Calculated properties

Crystal; Space group; Case; Method; Remark; Result
Cr₃Mn₄Mo₄Si₄W; P-43m; -; SevenNet-l3i5 (machine-learned potential); -; lowest optical phonon frequency at Γ (imaginary shown as negative) 54.05 1/cm
V5Ru3; P4/mmm; -; PET-OMAD-S (machine-learned potential); -; lowest optical phonon frequency at Γ (imaginary shown as negative) 88.93 1/cm
Ag₂O₄U; Cmmm; -; r²SCAN; -; lowest optical phonon frequency at Γ (imaginary shown as negative) -31.66 1/cm
InYAl2N4; P3m1; +3% biaxial strain in the (0001) plane, other dimensions held; GGA-PBEsol; -; lowest optical phonon frequency at Γ (imaginary shown as negative) 62.56 1/cm
Al₈Cu; I4/mmm; -; GGA-PBEsol; -; lowest optical phonon frequency at Γ (imaginary shown as negative) 85.85 1/cm
Co₃NiPd₂; Imma; -; PET-OMat-S (machine-learned potential); doubtful: it relaxed to a cell whose proportions differ from the given one's by over 8%; lowest optical phonon frequency at Γ (imaginary shown as negative) 93.09 1/cm
Cr₃Ge₂Nb₃; R32; -; PET-OMat-S (machine-learned potential); -; lowest optical phonon frequency at Γ (imaginary shown as negative) 126.9 1/cm
Ga₈SrY; C2/m; -; MACE-MPA-0 (machine-learned potential); doubtful: it relaxed to a cell whose proportions differ from the given one's by over 8%; lowest optical phonon frequency at Γ (imaginary shown as negative) 34.62 1/cm
C₁₅H₇Cl₂N₄O₂; P2₁/c; -; r2SCAN+D3(BJ); -; lowest optical phonon frequency at Γ (imaginary shown as negative) 25.34 1/cm
Al₂SSeTe; Cm; -; vdW-DF2; -; lowest optical phonon frequency at Γ (imaginary shown as negative) 58.74 1/cm
O₄Pb₃Zn; Amm2; -; GGA-PBEsol; -; "lowest optical phonon frequency at Γ (imaginary shown as negative) -125.6 1/cm; absorption edge at α = 10 μm⁻¹ 1.873 eV; optical reflectance for 589 nm light 29.15 %; refractive index at a wavelength of 589 nm 3.154; 589 nm extinction coefficient 0.743; refractive index at a wavelength of 193 nm 1.809"
CaI₆K₂Pb; Fm-3m; -; GGA-PBEsol; -; "lowest optical phonon frequency at Γ (imaginary shown as negative) -47.73 1/cm; relative permittivity ε_r (electronic contribution, averaged over directions) 4.014; absorption edge at α = 10 μm⁻¹ 3.224 eV; optical reflectance for 589 nm light 15.68 %; refractive index at a wavelength of 589 nm 2.311; 589 nm extinction coefficient 0.000"
La2Ag2ZnCd; P-3m1; -; GGA-PBEsol; -; lowest optical phonon frequency at Γ (imaginary shown as negative) 41.82 1/cm
C₂WZr₂; P4/mbm; -; HSE12s; -; lowest optical phonon frequency at Γ (imaginary shown as negative) 112.8 1/cm
InGa4P2As3; Imm2; -; PET-MAD-S 1.6 (machine-learned potential); -; lowest optical phonon frequency at Γ (imaginary shown as negative) 56.74 1/cm
UNi5; F-43m; -; PET-OMat-S (machine-learned potential); -; lowest optical phonon frequency at Γ (imaginary shown as negative) 70.25 1/cm